DFT results

Calculations on MoCl5* → MoCl4* + Cl* on Mo(110) already carrying 6.2 × 10¹⁴ O adatoms/cm² (in-plane cell area 1.12 nm²) with optB88-vdW//rev-vdW-DF2 (remark: the same calculation in rev-vdW-DF2 missed its lab check on clean surfaces' barriers; the saddle has no imaginary mode on a rigid slab; the layer rearranges into a higher form than its reference, and a lower one may exist; the clean surface's value is doubtful) yield an energy of the transition state less that on the clean surface, both relative to the gas of 1.14 eV.

With RPBE//rev-vdW-DF2, we obtain for the reaction H2* → 2 H* on Ru(0001) precovered with 2.5 chd per nm² (1.59 nm² cell, chd: 1,3-cyclohexadiene) (remark: the clean surface's cell may differ in width) an energy of the transition state less that on the clean surface, both relative to the gas of 0.27 eV.

Calculations on the surface reaction Rh(acac)3(ads) → Rh(acac)2(ads) + acac(ads) on Rh(111) at an initial O coverage of 5.1 nm⁻² (1.57 nm² cell, acac: acetylacetonate) with optB88-vdW//rev-vdW-DF2 (remark: the same calculation in rev-vdW-DF2 missed its lab check on clean surfaces' barriers; DFT didn't follow the whole path; the clean surface's value is doubtful) yield an energy of the transition state less that on the clean surface, both relative to the gas of 1.07 eV.